Calculated properties

Zr3NiRh2Al3 (space group P-62m, no. 189)
functional: r²SCAN
D(EF): 0.49 per eV per atom

La2Ni3IrGa4 (space group P-4m2, no. 115)
functional: r²SCAN
⟨q_Bader⟩(La): 1.54 e
⟨q_Bader⟩(Ni): -0.59 e
⟨q_Bader⟩(Ir): -1.22 e
⟨q_Bader⟩(Ga): -0.02 e

Rb2YBiTe4 (space group P2/m)
functional: r2SCAN+rVV10
per-atom electron population of the occupied Rb(4p) states: 6.0
Rb 4p-band center vs. VBM (occupied states): -10.91 eV
per-atom electron population of the occupied Y(4d) states: 1.8
per-atom electron population of the occupied Bi(6s) states: 2.0
Bi 6s-band center vs. VBM (occupied states): -10.16 eV
per-atom electron population of the occupied Bi(6p) states: 2.5

Ti5Rh6Sn (space group Immm, no. 71)
functional: r²SCAN
computed E_gap with SO coupling: 0.00 eV

CsRbSnTe3 (space group P-1, no. 2)
functional: r2SCAN+rVV10
shortest Sn–Te distance: 2.69 angstrom
shortest Rb–Te distance: 3.66 angstrom
shortest Cs–Te distance: 3.79 angstrom

Ca2PtAu (space group Amm2, no. 38)
functional: r²SCAN
absorption cross section per unit volume of a small sphere in water from 400 to 700 nm: 18 μm²/μm³
absorption cross section per unit volume of a small sphere in water from 700 to 1350 nm: 9.7 μm²/μm³

NdPdSn (space group Pnma)
functional: r²SCAN
imaginary dielectric function ε2 (interband only) at 3 eV: 10
imaginary dielectric function ε2 (interband only) at 5 eV: 7.4

Ca2CuAuN (space group P4/mmm, no. 123)
functional: r²SCAN
modulus of rigidity (G): 39.0 GPa
Young's modulus (Y): 100 GPa
Poisson's ratio (μ): 0.28
mass density: 6.42 g/cc
bulk modulus: 75.9 GPa
universal anisotropy index A^U: 0.56

RbTl2CeI8 (space group P-1, no. 2)
functional: r2SCAN+rVV10
N(EF) including spin-orbit coupling: 0.34 per eV per atom

Mg2PbBi2 (space group P-3m1, no. 164)
functional: r2SCAN+rVV10
energy spacing of the two uppermost valence bands: 0.11 eV

PuMoF6 (space group C2/m, no. 12)
functional: HSE
computed minimum vertical gap between the valence and conduction bands: 3.32 eV

Sr2PbZrO6 (space group P21/c)
functional: r²SCAN
computed minimum vertical gap between the valence and conduction bands: 3.04 eV
computed E_gap with SO coupling: 2.84 eV

YPt4Zn2Al (space group R-3m, no. 166)
functional: r²SCAN
ħω_p (intraband, unscreened): 5.43 eV
smallest principal Drude plasma energy ħω_p: 4.75 eV
ħω of the lowest plasmon: 13.29 eV
LSPR quality factor −ε′/ε″ (λ = 633 nm): 0.59
total solar absorptance of an opaque surface: 32 %
VLT (10 nm film): 27 %

LaMg6Ag4 (space group P-6m2, no. 187)
functional: r²SCAN
color coordinate L*: 85
redness (a*): 6
CIE b*: 7
chroma (C*ab): 9

ZrNi8Au3 (space group R3m, no. 160)
functional: r²SCAN
principal EFG component Vzz at the Zr site: 0.02 ×10²¹ V/m²

Y4PdBi (space group P21/m, no. 11)
functional: r²SCAN
intraband plasma frequency: 1.87 eV
rms Fermi velocity ⟨v_F²⟩^(1/2): 2.37 ×10⁵ m/s
ρλ: 36.4 ×10⁻¹⁶ Ω m²
lowest free-carrier plasma energy: 1.65 eV
largest principal value of ωp: 2.05 eV
ρλ product along the best axis: 30.7 ×10⁻¹⁶ Ω m²

Ce7O12 (space group R-3)
functional: r2SCAN+U
modulus of rigidity (G): 59.6 GPa
Young's modulus (Y): 157 GPa
Poisson's ratio (μ): 0.32
mass density: 6.54 g/cc
bulk modulus: 146 GPa
universal anisotropy index A^U: 0.06

LaY2Mg6 (space group P6/mmm, no. 191)
functional: r²SCAN
real part of the dielectric function at 633 nm: -11
ε″(633 nm): 17

BaCaGa4 (space group Immm)
functional: r²SCAN
ħω_p (intraband, unscreened): 3.37 eV
smallest principal Drude plasma energy ħω_p: 2.28 eV
ħω of the lowest plasmon: 11.17 eV
LSPR quality factor −ε′/ε″ (λ = 633 nm): 0.21
total solar absorptance of an opaque surface: 53 %
VLT (10 nm film): 47 %

Ag3NbTe4 (space group P-43m, no. 215)
functional: r2SCAN+rVV10
electron effective mass: 1.10 mₑ

La3Ti2TaO11 (space group Pmc21)
functional: r²SCAN
stiffness coefficient c11: 352 GPa
stiffness coefficient c12: 84.3 GPa
stiffness coefficient c13: 150 GPa
stiffness coefficient c22: 189 GPa
stiffness coefficient c23: 71.8 GPa
stiffness coefficient c33: 200 GPa

ZrTi2Ni4Sb4 (space group I-42m, no. 121)
functional: r²SCAN
dE_g/dP: 3.6 meV/GPa
computed change in band gap per unit volumetric strain: -0.44 eV
computed hydrostatic deformation potential of the lowest direct gap (dE/d ln V): -0.60 eV
bulk modulus: 122 GPa

CdPdH2F8 (space group C2/m)
functional: r2SCAN+rVV10
shortest H–F distance: 0.99 angstrom
shortest Pd–F distance: 1.91 angstrom
shortest Cd–F distance: 2.23 angstrom

Na2Ga2Te3Se (space group C2, no. 5)
functional: r2SCAN+rVV10
Te 5p-band center vs. VBM (occupied states): -1.72 eV
per-atom electron population of the occupied Se(4p) states: 4.7
Se 4p-band center vs. VBM (occupied states): -2.23 eV